First-principles data

reduced-density amorphous InGaZnO4 (ρ = 5.24 g cm⁻³), Ga atom (neighbours O at 1.84, 1.84, 1.90 and 1.92 Å; nearest metal Zn at 3.02 Å; 4.48 Å from the defect) at an O vacancy (charge +1; the missing O was bonded to 1 In and 3 Zn; nearest metals In at 1.9 Å, Zn at 2.3 Å, Zn at 2.3 Å, Zn at 2.5 Å and Ga at 3.8 Å) / LAK on r2SCAN geometries (remark: a learned potential made the glass; this form is never the stable one in HSE06) / net s spin on the atom (in its PAW sphere): 0.006 electrons / net p spin on the atom (in its PAW sphere): 0.005 electrons / net d spin on the atom (in its PAW sphere): 0.001 electrons